{"compound": "H loss from cyclic CH2CH2CH2CH2CH2* to cyclic CH2CH2CH2CH2CH* and adsorbed H on Si-terminated Mo5Si3(110)", "method": "optB88-vdW//rev-vdW-DF2", "remark": "the same calculation in rev-vdW-DF2 missed its lab check", "intrinsic activation energy of the surface step, from the adsorbed reactant [eV]": 1.15, "E_TS relative to the gas-phase reactant [eV]": 0.59}
{"compound": "an extra Ge atom in amorphous W50Si20N30", "system": "relaxed from the largest voids, mean over sites", "method": "r²SCAN", "remark": "a learned potential made the glass", "Bader charge of Ge at the transition state of the easiest hop [e]": -0.14, "V_B(Ge) at the TS of the lowest-E_a hop [Å^3]": 15.6, "Ge magnetic moment at the saddle point of the easiest hop [μ_B]": 0, "nearest-neighbor distance of Ge at the saddle point of the lowest-barrier hop [angstrom]": 2.28}
{"compound": "clean Cu2O(111) surface", "system": "surface Cu atom (bonded to 2 O; 0.9 Å below the adsorbate-free surface's top heavy atom; one of 2 alike) beside reacted trisilylamine (split into H8NSi3 (on Cu and O) and H (on Cu)), surface coverage 0.81 nm⁻²", "method": "r2SCAN+rVV10", "remark": "another termination may be more stable; the surface is metastable, as it has a lower form; other products may be lower", "shortest Cu–O bond length [angstrom]": 1.85, "maximum bond distance r_max(Cu–O) [angstrom]": 1.96}
{"compound": "Si0.5Ge0.5(100)-2×1 with one H saturating the dangling bond of each dimer atom", "system": "etch step H(g) → H (on the site's neighbour Si), with none of the surface's bonds parted (the first reaction of H• near the Si-Si back bond of (*Si)2SiH2; once the site has reacted with 1 H2), near the site: one Si that starts bonded to Si at 2.35, Si at 2.36, Si at 2.39 and Ge at 2.41 Å, 1.22 nm² cell", "method": "r2SCAN+rVV10", "remark": "its k-points omit Γ, so the gap may be too wide; one random arrangement of the alloy", "slab valence band maximum (VBM) including surface states, relative to vacuum, before reaction [eV]": -5.07, "lowest unoccupied orbital energy of the initial slab on the absolute vacuum scale [eV]": -3.31}
{"compound": "reaction Al(N(CH3)2)3* → Al(N(CH3)2)2* + N(CH3)2* on Al-terminated RuAl(100) precovered with 1.9 dmbd per nm²", "system": "1.61 nm² cell, dmbd: 2,3-dimethylbutadiene", "method": "r2SCAN+rVV10//rev-vdW-DF2", "remark": "the same calculation in rev-vdW-DF2 missed its lab check on clean surfaces' barriers; the layer rearranges into a higher form than its reference, and a lower one may exist", "intrinsic activation energy of the surface step, from the adsorbed reactant [eV]": 1.51, "E_TS relative to the gas-phase reactant [eV]": 0.75}
{"compound": "bare (0001) face of beta-Si3N4", "system": "C atom (bonded to 3 C and Ru) of intact adsorbed Ru(EtCp)2, surface coverage 0.67 nm⁻²", "method": "r2SCAN ΔSCF on r2SCAN+rVV10 geometries", "remark": "its lab check passed, but had no case like this; the surface is metastable, as it has a lower form; partly dissociated, with a bond stretched by over 18%; less sure, as electrons probably drifted into a level that the hole pulls down", "binding energy E_b of the carbon 1s level with respect to the vacuum level of the surface without adsorbates (calibrated to one measured line) [eV]": 290.95}
{"compound": "hexagonal GaN", "system": "complex of a Ca substitutional on Ga and a P substitutional on N, net spin moment: 0 μB for charge +3, 1 μB for charge +2, metastable defect configuration for charge +3", "method": "DD-r2SCAN + one-dimensional multiphonon theory with HSE06 coupling", "remark": "it has rearranged away from the named sites; one charge is never the lowest (negative U); the same atoms are lower as another defect; the repulsion is overstated; such values missed their lab check badly, and real capture can be far faster", "hole capture cross-section σ_p at 300 K via direct multiphonon emission, defect charge q = +2 before capture [cm²]": 1.7e-19}
{"compound": "α-cristobalite SiO2(101) with a single-silanol density of 4.9 nm⁻²", "system": "band of the Si-O stretch of O bonded to Hf and Si (mixed with the Hf-O stretch of O bonded to Hf and Si; one mode per cell) at the reacting site before the step O-HfCl2(OH)* + H2O → O-HfCl(OH)2* + HCl (earlier: HfCl4 binds at O-H and loses Cl as HCl, then H2O replaces the grafted group's Cl with OH, releasing HCl), cell covering 1.6 square nanometres", "method": "r2SCAN+rVV10", "remark": "not checked against measurements", "integrated IR absorption intensity per cell, polarised along the surface normal [km/mol]": 160}
{"compound": "loss of one H atom from adsorbed Hf(NH3)F3 to the Hf/N-terminated HfN(100) surface, leaving Hf(NH2)F3* and H*", "method": "rev-vdW-DF2", "remark": "this method puts whole depositions too far uphill", "reaction energy with each species adsorbed separately [eV]": -1.50}
{"compound": "wurtzite-type GaN with strontium substituted on 4.17% and tin on 4.17% of the cation sites", "system": "zero stress, single Ga44Sr2Sn2N48 SQS, lowest-energy unconstrained switching path found, 48 f.u. reversed", "method": "r2SCAN+rVV10", "remark": "not checked against measurements", "ferroelectric switching energy barrier [meV per formula unit]": 104.0}
{"compound": "hydroxylated monoclinic HfO2(-111), with 2.3 terminal OH and 2.3 bridging OH per nm²", "system": "recoil ejection of H from the surface, kick along the outward normal to the H atom, which has 1 H-O bond to the surface and is outermost, 1.31 nm² cell at 0 K", "method": "r2SCAN molecular dynamics", "remark": "not checked against measurements", "estimated outward translational energy of the desorbed H atom after a recoil of 5.892 eV [eV]": 0.17, "estimated outward translational energy of the desorbed H atom after a recoil of 7.362 eV [eV]": 1.86}
{"compound": "Cl + CoH(PF3)4 → HCl + Co(PF3)4 (abstraction, gas phase)", "method": "ωB97X-D3(BJ) (ωB97X-V for some structures)", "molar activation entropy from infinitely separated reactants along the doublet reaction path at 1 bar and 298 K [J/(mol K)]": -91.5, "ΔZPE‡ (doublet, relative to separated reactants) [kJ mol⁻¹]": -7.8}